First-principles data

Compound; Space group; Functional; ΔH_f [eV atom⁻¹]
Sn4MgS5; R-3m; DFT (PBEsol); -0.63